First-principles data

r2SCAN+U gives CuCrV<sub>4</sub>O<sub>12</sub> in C2 an EFG tensor eigenvalue V<sub>zz</sub> for Cu of 2.08 ×10²¹ V/m², a η<sub>Q</sub>(Cu) of 0.84, a Cu quadrupolar coupling constant C<sub>Q</sub> (absolute value) of 11.1 MHz, a highest Cu NQR frequency of 6.15 MHz, an EFG tensor eigenvalue V<sub>zz</sub> for Cr of 1.00 ×10²¹ V/m² and a η<sub>Q</sub>(Cr) of 0.25. r2SCAN predicts that NiHf8Te6 in Pmmn has an EFG tensor eigenvalue V<sub>zz</sub> for Ni of 2.71 ×10²¹ V/m², a η<sub>Q</sub>(Ni) of 0.32, a Ni quadrupolar coupling constant C<sub>Q</sub> (absolute value) of 10.6 MHz and a highest Ni NQR frequency of 5.41 MHz. r2SCAN predicts that Cd(BF<sub>4</sub>)<sub>2</sub> in C2/c has an EFG tensor eigenvalue V<sub>zz</sub> for Cd of 1.76 ×10²¹ V/m², a η<sub>Q</sub>(Cd) of 0.73, an EFG tensor eigenvalue V<sub>zz</sub> for B of -0.145 ×10²¹ V/m², a η<sub>Q</sub>(B) of 0.70, a B quadrupolar coupling constant C<sub>Q</sub> (absolute value) of 0.142 MHz and a highest B NQR frequency of 0.077 MHz. r2SCAN gives LiTlSiF6 in P312 an EFG tensor eigenvalue V<sub>zz</sub> for Si of 0.075 ×10²¹ V/m², a η<sub>Q</sub>(Si) of 0.00, an EFG tensor eigenvalue V<sub>zz</sub> for F of 11.5 ×10²¹ V/m² and a η<sub>Q</sub>(F) of 0.17. r2SCAN predicts that CuPO3 in R-3 has an EFG tensor eigenvalue V<sub>zz</sub> for Cu of -6.94 ×10²¹ V/m², a η<sub>Q</sub>(Cu) of 0.44, a Cu quadrupolar coupling constant C<sub>Q</sub> (absolute value) of 36.9 MHz, a highest Cu NQR frequency of 19.1 MHz, an EFG tensor eigenvalue V<sub>zz</sub> for P of -6.84 ×10²¹ V/m² and a η<sub>Q</sub>(P) of 0.58. r2SCAN gives La<sub>2</sub>Ni<sub>2</sub>Zn in Cmmm an EFG tensor eigenvalue V<sub>zz</sub> for La of 7.78 ×10²¹ V/m², a η<sub>Q</sub>(La) of 0.70, a La quadrupolar coupling constant C<sub>Q</sub> (absolute value) of 38.8 MHz, a highest La NQR frequency of 7.88 MHz, an EFG tensor eigenvalue V<sub>zz</sub> for Ni of 5.93 ×10²¹ V/m² and a η<sub>Q</sub>(Ni) of 0.49. r2SCAN gives Ca<sub>6</sub>Ag<sub>5</sub>Ge in Cmmm an EFG tensor eigenvalue V<sub>zz</sub> for Ge of -3.12 ×10²¹ V/m², a η<sub>Q</sub>(Ge) of 0.31, a Ge quadrupolar coupling constant C<sub>Q</sub> (absolute value) of 14.8 MHz and a highest Ge NQR frequency of 2.45 MHz. r2SCAN predicts that K<sub>3</sub>Sr<sub>2</sub>BiO<sub>6</sub> in C2/m has an EFG tensor eigenvalue V<sub>zz</sub> for Sr of 9.05 ×10²¹ V/m², a η<sub>Q</sub>(Sr) of 0.04, a Sr quadrupolar coupling constant C<sub>Q</sub> (absolute value) of 66.8 MHz, a highest Sr NQR frequency of 11.1 MHz, an EFG tensor eigenvalue V<sub>zz</sub> for Bi of 4.03 ×10²¹ V/m² and a η<sub>Q</sub>(Bi) of 0.34. r2SCAN gives YbNi in Pnma an EFG tensor eigenvalue V<sub>zz</sub> for Ni of 2.22 ×10²¹ V/m², a η<sub>Q</sub>(Ni) of 0.10, a Ni quadrupolar coupling constant C<sub>Q</sub> (absolute value) of 8.69 MHz and a highest Ni NQR frequency of 4.35 MHz. r2SCAN gives Hf<sub>4</sub>AuAlN<sub>2</sub> in P-6m2 an EFG tensor eigenvalue V<sub>zz</sub> for Al of -4.72 ×10²¹ V/m², a η<sub>Q</sub>(Al) of 0.00, an Al quadrupolar coupling constant C<sub>Q</sub> (absolute value) of 16.7 MHz, a highest Al NQR frequency of 5.02 MHz, an EFG tensor eigenvalue V<sub>zz</sub> for N of -0.44 ×10²¹ V/m² and a η<sub>Q</sub>(N) of 0.00. r2SCAN predicts that LiBa<sub>4</sub>Y<sub>2</sub>Cu<sub>5</sub>O<sub>14</sub> in Fmm2 has an EFG tensor eigenvalue V<sub>zz</sub> for Li of 0.07 ×10²¹ V/m², a η<sub>Q</sub>(Li) of 0.73, a Li quadrupolar coupling constant C<sub>Q</sub> (absolute value) of 0.063 MHz, a highest Li NQR frequency of 0.034 MHz, an EFG tensor eigenvalue V<sub>zz</sub> for Y of 2.45 ×10²¹ V/m² and a η<sub>Q</sub>(Y) of 0.80. r2SCAN+rVV10 predicts that Ni<sub>2</sub>HfTe<sub>3</sub> in P2<sub>1</sub>/m has an EFG tensor eigenvalue V<sub>zz</sub> for Hf of 11.0 ×10²¹ V/m², a η<sub>Q</sub>(Hf) of 0.83, a Hf quadrupolar coupling constant C<sub>Q</sub> (absolute value) of 898 MHz and a highest Hf NQR frequency of 178 MHz.